Computed values

With LDA, we obtain for TaPBr (P-6m2) an enthalpy of formation of -0.50 eV atom⁻¹.
Calculations on ordered Ge0.5Sn0.5O (P21/m, #11) with LDA yield an enthalpy of formation of -1.32 eV atom⁻¹.
With LDA, we obtain for SbB2N3 (R-3c) (remark: doubtful: it includes the strain energy of another functional's geometry) an enthalpy of formation of -0.40 eV atom⁻¹.
Calculations on SrNdZnTaO6 (F-43m) with PBE (remark: not the ground state) yield an enthalpy of formation of -2.64 eV atom⁻¹.
With PET-OMat-S (machine-learned potential), we obtain for Ga5BAsSb5 (Pmm2) an enthalpy of formation of 0.02 eV atom⁻¹.
Calculations on Ba2CaTa3O9 (P4/mmm) with PW91 (remark: doubtful: it includes the strain energy of another functional's geometry) yield an enthalpy of formation of -2.92 eV atom⁻¹.
With LAK, we obtain for the barium lanthanum vanadium oxide Ba2LaVO6 (I4/m, #87) (remark: doubtful: it includes the strain energy of another functional's geometry) an enthalpy of formation of -3.14 eV atom⁻¹.
Calculations on the hafnium zirconium tungsten nitride HfZr4WN6 (Pm, #6) with AM05 (remark: doubtful: it includes the strain energy of another functional's geometry) yield an enthalpy of formation of -1.74 eV atom⁻¹.
Calculations on PbHgSeTe (Pmm2) with PBEsol+D3(BJ) yield an enthalpy of formation of -0.05 eV atom⁻¹.
With r2SCAN, we obtain for RuCoNi2 intermetallic (F-43m, #216) (remark: doubtful: it includes the strain energy of another functional's geometry) an enthalpy of formation of 0.15 eV atom⁻¹.
Calculations on YSc2Al3N6 (Amm2) with PET-OMAD-S+D3(BJ) (machine-learned potential) yield an enthalpy of formation of -1.58 eV atom⁻¹.
With r2SCAN, we obtain for the lanthanum bismuth aluminum oxide LaBiAl2O6 (P4/nbm, #125) an enthalpy of formation of -2.98 eV atom⁻¹.
With PBEsol, we obtain for the tungsten titanium silicide WTiSi2 (Pmc21, #26) an enthalpy of formation of -0.45 eV atom⁻¹.
Calculations on the calcium ruthenium tin oxide Ca2RuSnO6 (I4/m, #87) with SevenNet-0 (machine-learned potential) yield an enthalpy of formation of -1.96 eV atom⁻¹.
With r2SCAN, we obtain for the silver sulfide Ag2S (Cmcm, #63) (initial space group P21/c) an enthalpy of formation of -0.13 eV atom⁻¹. In the lab, Ag2S (α, orthorhombic, P21/c) shows a formation enthalpy of -32.6 kJ/mol (298 K).
With MACE-MPA-0 (machine-learned potential), we obtain for SbP4TaO10 (Pc, #7) an enthalpy of formation of -1.87 eV atom⁻¹.